DFT results

TiSnSe₃Te (P2₁/m) was studied in rev-vdW-DF2, where its density of electronic states g(E) within roughly 0.4 eV on either side of the Fermi level equals 0.453 states/eV per atom.

GeSb₂Se₂Te₂ (Imm2) was studied in GGA-PBEsol, where its formation energy equals -0.10 eV atom⁻¹.

HgCdSe₂ (P3m1) (uniaxially strained by +1.2% along [11̄00]) was studied in GGA-PBE, where its mean transverse normal strain equals -0.428 %.

Within MACE-MPA-0 (machine-learned potential), CuNa₃Br₄ (P4̄3m) (remark: without LO-TO splitting) is found to have a highest phonon wavenumber at q = 0 (without LO–TO splitting) of 170 cm⁻¹.